* (110)-oriented GaP covered with 1-plane Si, then H, then Al: our DFT code (r2SCAN) n-type SBH 0.940 eV
* Zr3Si5 on Si, Sc first, 1/3 Al in plane 2, doped to 3 × 10²⁰ cm⁻³: our DFT code (r2SCAN) n-type SBH 0.498 eV, Fermi-level penetration into the slab's own bands 0.00 eV, log10 of the p-type contact resistance-area product -8.89 Ω cm²
* (110)-oriented GaP covered with 1-plane Si, then H, then Ag: our DFT code (r2SCAN) n-type SBH 0.967 eV
* NiSi2/Si (type A, 1/3 Sb in plane 0, doping 3 × 10²⁰ cm⁻³): our DFT code (LDA) n-type SBH 0.0262 eV, work of separation 2.34 J m⁻², Fermi-level penetration into the slab's own bands 0.00 eV, log10 of the p-type contact resistance-area product -8.61 Ω cm²
* Y3Si5/Si (Lu first, doping 3 × 10²⁰ cm⁻³): VASP (PBE) n-type SBH 0.00351 eV, Fermi-level penetration into the slab's own bands 0.00 eV, log10 of the p-type contact resistance-area product -8.40 Ω cm²
* Ti–ZnS–Si(110) junction with 3 atomic planes of ZnS: our DFT code (LDA) n-type SBH 0.885 eV, work of separation 1.25 J m⁻²
* Ti on 3-plane BeTe on Si(110): our DFT code (PBE) n-type SBH 0.874 eV, work of separation 0.694 J m⁻²
* La–MgS–Si(110) junction with 3 atomic planes of MgS: our DFT code (PBE) n-type SBH 0.889 eV, base-10 logarithm of the density of mid-gap states 12.88 per eV and cm², work of separation 1.31 J m⁻²
* gold on (110)-oriented GaAs capped with 3 atomic layers of silicon: our DFT code (r2SCAN) n-type SBH 1.10 eV
* calcium overlayer separated from the (110) surface of InP by 2 planes of MgS: our DFT code (r2SCAN) n-type SBH -0.305 eV
* IrSi2/Si (type A, 1/3 P in plane 0, doping 3 × 10²⁰ cm⁻³): our DFT code (PBE) n-type SBH 0.496 eV, work of separation 2.33 J m⁻², Fermi-level penetration into the slab's own bands 0.00 eV, log10 of the p-type contact resistance-area product -9.09 Ω cm²
* lanthanum overlayer separated from the (110) surface of InP by 3 planes of MgS: our DFT code (LDA) n-type SBH 0.127 eV, work of separation 1.34 J m⁻²